Simulation summary

[the RPA on formation and cohesion (on PBE's orbitals)] zinc-blende PdH: E_f (RPA) = -0.03 eV/atom, E_coh (RPA) = 2.97 eV/atom [experimental value: PdH (Fm-3m): cohesive energy 3.29 eV per atom]
[r²SCAN+U] CrV3O6 (#146): largest atomic magnetic moment = 2.42 μB, spontaneous magnetization = 0.00 T, energy by which FM order is favored over the best competing order = -16 meV per magnetic atom
[r²SCAN+rVV10] Li2EuBe2Si2 (R-3m): cell volume per atom = 16 A^3/atom
[r²SCAN+rVV10] Cs2RbCaCl5 (I4/mcm): crystal density = 3.02 g/cc, energy above the convex hull of competing phases = 123 meV per atom, E_coh per atom = 3.64 eV/atom
[HSE] NaCaScF6 (P-3): computed bandgap = 8.7 eV
[r²SCAN] LaSi (#63): net magnetization = 0.0 μB/atom
[r²SCAN+U+rVV10] MnCr2I6 (#58): cell volume per atom = 34 A^3/atom
[r²SCAN] Nb3Ni12Rh8B6 (#225): crystal density = 9.61 g/cc, energy above the convex hull of competing phases = -5 meV per atom, E_coh per atom = 5.79 eV/atom, DOS(EF) = 0.54 per eV per atom